Computed values

With r2SCAN meta-GGA, we obtain for tetragonal Nb₄MnRh₅ [P4/mmm] an average Bader volume of Nb of 13.6 Å^3, an average Bader volume of Mn of 10.7 Å^3 and an average Bader volume of Rh of 17.6 Å^3.